r2SCAN gives orthorhombic YAuSi(0 0 1) (Pnma) (3.9 Å thick) an electron work function of 2.7 eV.
HSE06 gives a (100)-oriented film of WIr3 (thickness ≈ 9 Å, indexed as {0001} in the underlying hexagonal cell, Rh substituted for the outermost Ir) an electron work function of 5.1 eV.
r2SCAN gives tetragonal LaPdGeP(1 0 0) (P4/nmm) (6.2 Å thick) an electron work function of 3.7 eV.
PBEsol gives a (110)-oriented film of Sc3AuAl2 (thickness ≈ 10 Å, Zn substituted for the outermost Al) an electron work function of 3.7 eV.
r2SCAN gives hexagonal Mg6MnGa2(10-10) (P-62m) (13.9 Å thick) (remark: not the ground state) an electron work function of 3.9 eV.
r2SCAN gives monoclinic V2Pd5(0 0 1) (C2/c) (10.4 Å thick) (remark: doubtful) an electron work function of 4.3 eV.
mBEEF predicts that the (110) surface of TiCoNiCu (P4mm) (6.3 Å film) (remark: doubtful) has an electron work function of 4.7 eV.
r2SCAN gives a sheet of Nb3WSe8 (Cm) (1 layer) an electron work function of 5.6 eV.
LDA predicts that a (110)-oriented film of SrCaPtAu (thickness t ≈ 8 Å) (remark: doubtful: the k-mesh, or the interpolation on it, may be too coarse) has an electron work function of 2.6 eV.
PBEsol gives the (100) surface of Zr2Ta2WC5 (C2/m) (4.6 Å film) an electron work function of 4.7 eV.
HISS predicts that monoclinic Y6PSe3S2(0 1 0) (C2/m) (17.7 Å thick) has an electron work function of 2.4 eV.
PBEsol gives monoclinic Pt2Ag(1 0 0) (P2_1/m) (8.1 Å thick) an electron work function of 5.0 eV.
vdW-DF-cx gives monoclinic Sc5ZrP6(0 1 0) (C2/m) (11.1 Å thick) an electron work function of 3.7 eV.
r2SCAN gives tetragonal SrCaGe(1 0 0) (P4/nmm) (7.3 Å thick) an electron work function of 2.9 eV.
HSE06 gives tetragonal Pt2AuZn3(1 1 0) (P4/mmm) (6.0 Å thick) an electron work function of 4.7 eV.
vdW-DF-cx gives cubic HfIrCuAl(1 1 0) (F-43m) (6.6 Å thick) an electron work function of 3.9 eV.